Ge substituting for Sb in Ga3As2Sb [P3m1] (1 in 4) was studied in PET-OMat-S (machine-learned potential), where its substitution energy E_sub equals 0.28 eV.
Within LDA, a neutral Zn vacancy in ZnV2O6 [C2] (36-atom cell, from the pure elements) (remark: doubtful: it includes the strain energy of another functional's geometry) is found to have an energy of formation of 6.73 eV.
The (010) surface of Nb2AsP [Imm2] (3.4 Å film) was studied in GGA-PBE, where its VBM depth below vacuum equals 4.84 eV.
In the lab, Fe2B (I4/mcm) shows a work function of 3.3 eV. tetragonal Fe2B (101) [I4/mcm] (d_slab = 4.8 Å) was studied in GGA-PBEsol, where its WF equals 4.44 eV.
Within HSE06@PBE, orthorhombic LiBiSeTe (100) [Pmn21] (d_slab = 4.4 Å) is found to have a calculated band gap of 1.81 eV.
orthorhombic MgCuAl2 (001) [Cmcm] (d_slab = 10.6 Å) was studied in GGA-PBEsol, where its DOS near EF (about ±0.2 eV) equals 0.420 states/eV per atom.
A neutral vacant cadmium site (VCd) (site 3 of 3) in trigonal Cd3Zn3S4Se2 [P3m1] (36-site supercell) was studied in WC (remark: doubtful), where its total magnetic moment per cell equals 0.192 Bohr magnetons and its maximum local spin moment equals 0.025 Bohr magnetons.
Within LDA, P substituting for Ge in Si7Ge [R3] (1 in 4) is found to have a DOS near EF (about ±0.4 eV) of 0.178 states/eV per atom.
Within GGA-PBE, a neutral vacant scandium site (VSc) (18-fold site) in monoclinic Sc3Au3Ga8 [C2/m] (28-site supercell) is found to have a DOS near EF (about ±0.4 eV) of 0.366 states/eV per atom.
Within GGA-PBE, palladium incorporated on the cobalt sublattice (PdCo) (next to 5 Co, 2 Ge, 3 Ni and 3 Si) in monoclinic Co3NiSiGe [Pm] (dopant: Pd, 8.33%) is found to have an a-axis lattice constant of 5.079 angstrom, a b-axis length of 3.777 angstrom, a lattice parameter c of 7.185 angstrom, an avg. dopant–NN distance (13 neighbors) of 2.637 angstrom and a relative change in volume per atom of 2.298 %.
Neutral antisite sodium on the lutetium sublattice (NaLu) in tetragonal LuNaSSe [I41md] (32-site supercell) was studied in revTPSS (remark: doubtful: the moment doesn't fit the electron count, so bands are partly filled on this k-mesh), where its total magnetic moment per cell equals 0.891 Bohr magnetons and its maximum local spin moment equals 0.096 Bohr magnetons.
Within WC, tetragonal TiNbO4 (100) [I-4m2] (d_slab = 7.8 Å) is found to have a magnetic moment per atom of 0.00 Bohr magnetons per atom.
SiSn [Cm] was studied in HSE06@PBE, where its calculated largest gap near EF equals 0.928 eV and its calculated electronic gap between occupied and empty levels equals 0.928 eV.
Within rev-vdW-DF2, a freestanding sheet of hexagonal BN [P-6m2] (1L) is found to have a VBM depth below vacuum of 5.98 eV.
Within r²SCAN, a neutral Ti vacancy (site 1 of 4) in Hf3ZrTi4Si8 [Pm] (32-atom cell, from the pure elements) (remark: doubtful: it includes the strain energy of another functional's geometry) is found to have an energy of formation of 3.44 eV.
B3 AlAs was studied in PET-MAD-S 1.6 (machine-learned potential), where its highest Γ-point phonon frequency of the simulation cell equals 386.3 cm-1.
rhombohedral Ag4AuCuSn6 [R-3] was studied in GGA-PBEsol, where its volume equals 21.8 Å³ per atom.
Phosphorus incorporated on the carbon sublattice (PC) (next to 3 Nb and 3 Zr) in rhombohedral ZrNb3C4 [R-3m] (dopant: P, 6.25%) was studied in r²SCAN, where its a-axis lattice constant equals 3.235 angstrom, its lattice parameter c equals 31.71 angstrom, its avg. dopant–NN distance (6 neighbors) equals 2.452 angstrom and its relative change in volume per atom equals 2.751 %.
Within GGA-PBE, tetragonal LaCuOS (100) [P4/nmm] (d_slab = 4.0 Å) is found to have an E_surf of 0.66 J m-2.
Within r²SCAN, tetragonal SrEuSi4 [I-4m2] is found to have a spin polarisation in the vicinity of the Fermi level of 70.54 % and a maximum local spin moment of 6.434 Bohr magnetons.
Within HSE06@PBE, a freestanding sheet of hexagonal InS [P63/mmc] (4-layer) is found to have an EA of 4.56 eV.
MgCdGa4O8 [F-43m] was studied in GGA-PBEsol, where its volume equals 11.0 Å³ per atom.
Within LDA, trigonal HfSeTe [P3m1] is found to have a DOS near EF (about ±0.4 eV) of 0.213 states/eV per atom.
Neutral antisite scandium on the indium sublattice (ScIn) in trigonal Sc3InGa2N6 [P3m1] (pure-element reservoirs, 48-atom supercell) was studied in r2SCAN+rVV10, where its energy of formation equals -4.54 eV.